Calculated properties

aqueous oxidation of a corner SiF-Si linkage in an H-terminated 10-atom Si cluster that represents the (111) surface, by H2O2 in the presence of HCl, 3 additional explicit water molecules, 1 M preassociated etchant, stepwise oxidation by LC-ωPBE-D3(BJ)/SMD//B3LYP-D4 (remark: this method missed its lab check) => Gibbs energy barrier at 25 °C (largest rise from the reactants or any minimum reached first) 117.5 kJ/mol, log10 of the Eyring rate per bond in s⁻¹ (25 °C, 1 mol/L of preassociated etchant) -7.8
gas-phase dissociative electron attachment e⁻ + BCl2(NEt2) → BCl(NEt2)⁻ + Cl by CCSD(T)//ωB97X-D3(BJ) (remark: not checked against measurements) => thermochemical threshold energy at 0 K 4.51 eV